Computed values

A F_O-Si_Hf pair in m-HfO2 (charge +1, on the O site with 3 Hf at 2.04 to 2.14 Å, atom: Hf with 6 O at 2.03 to 2.22 Å and 1 F at 2.12 Å, 2.1 Å from the defect) was studied in PBEsol ΔSCF on r2SCAN geometries (remark: such values missed their lab check, which had only other elements; the frozen core may make Hf's shifts 10 to 20% too large), where its Hf 4f binding energy shift with respect to the pristine bulk equals 0.40 eV.

Within PBEsol ΔSCF on r2SCAN geometries, a vacancy of Hf in HfZrO4 (Pc) (polar orthorhombic phase, Hf and Zr in alternate (001) planes, charge -2, atom: Hf with 6 O at 2.01 to 2.22 Å, 3.9 Å from the defect) (remark: such values missed their lab check, which had only other elements; the frozen core may make Hf's shifts 10 to 20% too large) is found to have a Hf 4f binding energy shift with respect to the pristine bulk of -0.14 eV.

Within r2SCAN ΔSCF on HSE06 geometries, a Hf atom (bonded to 7 O at 2.04 to 2.48 Å; 2.5 Å from the defect's centre; 1.5 Å into the monoclinic HfO2 from the interface) at an O vacancy (charge +2; 0.2 Å into the monoclinic HfO2 from the interface) in a stack of m-phase HfO2(001) on an amorphous SiO2 layer (remark: atoms' shifts narrowly missed their lab check; one small model of the interface; includes a wider rearrangement of the stack; atoms move off their sites; the defect has rebonded away from its first site; not converged with the cell's size; the frozen core made Hf's shifts 21% too large in test molecules) is found to have a Hf 4f core-level shift relative to the same atom in the defect-free structure of 0.72 eV.

A Hf atom (bonded to 7 O at 2.05 to 2.40 Å; 2.5 Å from the defect's centre; 3.5 Å into the amorphous HfO2 from the electrode's outer plane) at an O vacancy (2.1 Å into the amorphous HfO2 from the electrode's outer plane) in a stack of TiN(001)/a-HfO2/TiN(001) stack with 5.2 extra O atoms per nm² was studied in r2SCAN ΔSCF (remark: atoms' shifts narrowly missed their lab check; one small model of the interface; the stack has a lower, rebuilt form; a final state screened by an electron from the metal, up to 1 eV under the poorly screened one; the frozen core made Hf's shifts 21% too large in test molecules), where its Hf 4f core-level shift relative to the same atom in the defect-free structure equals -0.10 eV.